DFT results

Q: What does r2SCAN+SOC give for the NaPoSe₂(001) surface (#141) (slab thickness = 11.9 Å)?
A: The density of states within about 0.2 eV of the Fermi energy is 0.230 states/eV per atom.

Task: estimate the DFT (PBEsol) result for a (101) film of ScAgAs2 (about 11 Å thick (on the ordered crystal's own axes), with Cd for the outermost Ag) (remark: doubtful).
Answer: density of states within about 0.2 eV of the Fermi energy 0.298 states/eV per atom

Task: estimate the HSE06 hybrid DFT result for the ordered Hf₀.₈Zr₀.₂Co(110) surface (#123) (slab thickness = 6.6 Å) (remark: doubtful).
Answer: density of states within about 0.2 eV of the Fermi energy 0.513 states/eV per atom

Task: estimate the HISS result for the intermetallic TiPd₂(001) surface (#139) (slab thickness = 8.6 Å).
Answer: density of states within about 0.2 eV of the Fermi energy 0.647 states/eV per atom

Q: What does HSE06 hybrid DFT give for the N₂OSnTi₄(112̄0) surface (#187) (slab thickness = 7.6 Å)?
A: The density of states within about 0.2 eV of the Fermi energy is 0.379 states/eV per atom.

Task: estimate the DFT-LDA result for the (001) surface of tin sulfide Sn₄S₅ (#87) (slab thickness = 8.3 Å).
Answer: density of states within about 0.2 eV of the Fermi energy 0.465 states/eV per atom

Q: What does vdW-DF2 give for the (110) surface of CrMnAl2 (P4mm) (6.1 Å film)?
A: The density of states within about 0.2 eV of the Fermi energy is 0.368 states/eV per atom.

Task: estimate the DFT (PBEsol) result for intermetallic PdAu₄Al (#38).
Answer: density of states within about 0.2 eV of the Fermi energy 0.341 states/eV per atom, G_H 29.71 GPa, E_VRH 84.24 GPa, Poisson's ratio (Voigt–Reuss–Hill average) 0.418, polycrystalline P-wave velocity 3.646 km/s and polycrystalline shear wave velocity 1.370 km/s